First-principles data

According to MS-B86bl, NiPt$_{5}$Si$_{3}$ (Amm2) has a density of states within about 0.2 eV of the Fermi level of 0.218 states/eV per atom.

At the PET-MAD-S 1.6 (machine-learned potential) level, TlCuTe$_{2}$ (I$\bar{4}$2d) shows a volume of 31.4 Å³/atom.

At the optB88-vdW level, VZrTiSe$_{6}$ (R3) (constrained to the TiZrSnSe$_{6}$ lattice) shows a net magnetic moment of 0.13 μB/atom.

According to r2SCAN+rVV10+SOC, InZnLuY (I4/mmm) has a density of states within about 0.4 eV of the Fermi level of 0.547 states/eV per atom and an energy of mixing from Y2ZnIn and Lu2ZnIn in the P4/mmm structure of 2.437 meV/atom.